{"compound": "wurtzite gallium mononitride", "space_group": "P63mc", "system": "pair made of a Si substitutional on Ga and a Cd substitutional on Ga (Si(Ga)–Cd(Ga)), net spin 1 μB at charge +1 and 0 μB at charge 0", "method": "HSE06", "remark": "such energies were too low in their lab check", "vertical luminescence energy for conduction-band electron capture, initial defect charge +1 [eV]": 2.64, "optical ionization energy (vertical) for hole detrapping from charge +1 [eV]": 0.58}
{"compound": "carbon", "space_group": "Fd-3m", "system": "Be at a substitutional site (Be(C)), net spin 1 μB at charge -1 and 0 μB at charge -2", "method": "HSE06", "remark": "such energies were too low in their lab check", "vertical luminescence energy for conduction-band electron capture, initial defect charge -1 [eV]": 2.69, "Franck-Condon photoionization energy for electron release from charge -2 [eV]": 3.36, "classical (Franck-Condon) emission energy for radiative hole capture at charge -2 [eV]": 1.93, "optical ionization energy (vertical) for hole detrapping from charge -1 [eV]": 2.61}
{"compound": "m-hafnium dioxide", "system": "Ni substitutional on Hf (Ni(Hf)), net spin 1 μB at charge +1 and 2 μB at charge 0", "method": "DD-r2SCAN", "remark": "the same atoms are lower as another defect; the spin is unsure; such values missed their lab check", "vertical luminescence energy for conduction-band electron capture, initial defect charge +1 [eV]": 4.50}
{"compound": "hafnium(IV) silicate", "space_group": "I41/amd", "system": "Si monovacancy (V(Si)), net spin 4 μB at charge +2 and 3 μB at charge +1, in a metastable form at charge +1", "method": "HISS", "remark": "the same atoms are lower as another defect; such values missed their lab check", "vertical luminescence energy for conduction-band electron capture, initial defect charge +2 [eV]": 5.55, "optical ionization energy (vertical) for hole detrapping from charge +2 [eV]": 2.65}